Simulation summary

crystal, space group, functional, remark, formation energy [eV/atom]
YPd₂AlGa₂, P3̄m1, WC, doubtful: it includes the strain energy of another functional's geometry, -0.78
SrMg2CuGa, I4mm, DFT-LDA, doubtful: it includes the strain energy of another functional's geometry, -0.19
BeCdGe2As4, I-4, r2SCAN meta-GGA, -, -0.16
HfZrSe₄, C2/m, HSE06 hybrid DFT, doubtful: it includes the strain energy of another functional's geometry, -1.54